activated complex for hydrogen diffusion into the aluminum-terminated (100) face of NiAl, 1.5 × 10¹⁴ H atoms/cm², between the preferred adsorption site and the preferred site up to 2.15 Å below the surface by rev-vdW-DF2 → H vibrational frequency (lower of two transverse modes, frozen lattice) 1025 cm-1, H local vibrational mode (LVM) frequency, higher of two normal to the migration path, host frozen 1441 cm-1